Computed values

| Compound | Symmetry | System | Functional | Remark | Result |
|---|---|---|---|---|---|
| TiZrSn2O6 | R3m, rhombohedral | hafnium atom occupying a zirconium lattice site (Hf_Zr), substitution level 1/4 | DFT-PBE | - | lattice constant a 5.770 angstrom; unit-cell edge length c 14.44 angstrom; average distance from the dopant site to its 3 nearest neighbors 2.002 angstrom; lattice volume change on a per-atom basis -0.421 % |
| TiPtSi2 | Pmc21 | (010) surface, 9.4 Å film | DFT-PBE | - | ⟨dNN⟩ 2.420 angstrom; height difference between the highest and lowest nuclei in the film 8.818 angstrom; shortest interatomic distance d_min 2.356 angstrom |
| Ni3RuCoSi10 | Imm2, orthorhombic | - | AM05 | - | electronic DOS in a window of about ±0.4 eV centered on the Fermi energy 0.228 states/eV per atom |
| InY2N3 | Pmmm, orthorhombic | - | hybrid DFT (HSE06) | - | calculated band gap 1.60 eV |
| ordered PtGe0.5Si0.5 | P21, monoclinic | - | DFT-PBEsol | - | lattice constant a 4.918 angstrom; lattice parameter b 4.630 angstrom; unit-cell edge length c 5.925 angstrom; crystal density 13.18 g/cm3; ⟨dNN⟩ 2.432 angstrom; angle β between the conventional lattice vectors a and c 113.5 degrees |
| Ag6AsPS6 | R3, rhombohedral | - | DFT-PBEsol | doubtful: the cell and its end members may not have kept one structure | enthalpy of mixing ΔH_mix from the R3c end members Ag3AsS3 and Ag3PS3 -0.528 meV atom⁻¹ |
| (11-20) GaCu2Ba surface | R-3m, rhombohedral | slab thickness = 4.3 Å | DFT-PBE | - | surface formation energy 0.72 J/m2 |
| (11-20) CuAu surface | P-6m2, hexagonal | slab thickness = 5.7 Å | EAM (force field) | - | surface formation energy 1.64 J/m2 |